[rVV10] C₄F₆ in R3̄m, No. 166, under 4.5 GPa: volume = 10.9 Å³ per atom
[r2SCAN+rVV10] Si₂C₃ in R3m, No. 160, under 2 GPa (remark: doubtful: the cell's symmetry or starting geometry may have kept it from a lower structure): volume = 9.6 Å³ per atom